trigonal Ru<sub>3</sub>CuAl<sub>2</sub>(10-10) [P-3m1, no. 164], 10.9 Å slab
functional: HSE12s
density of states within about 0.2 eV of the Fermi level: 0.563 states/eV per atom

cubic trimagnesium dinitride [Ia-3, no. 206], Pd dopant on a Mg site (PdMg), 1 out of 24
functional: DSH
computed widest gap near the Fermi level: 2.259 eV
computed gap between filled and empty levels: 2.259 eV
measured: undoped Mg3N2 (anti-bixbyite, Ia-3): band gap = 2.8 eV

cubic ZrNiCuAl(110) [F-43m, no. 216], 6.5 Å slab
functional: PBEsol
surface energy: 1.96 J/m2

HfZn8 [I4/mmm], (100) surface, 8.3 Å film
functional: vdW-DF-C09
surface energy: 1.71 J/m2